Task: estimate the r²SCAN+D3(BJ) result for ordered Sn0.25Ge0.75P (space group C2/m).
Answer: formation energy 0.04 eV/atom

Q: What does MACE-MPA-0 (machine-learned potential) give for Cu2MnSiSe4 (space group I-42m)?
A: The lowest optical phonon at the zone centre (negative if imaginary) is 59.29 cm⁻¹.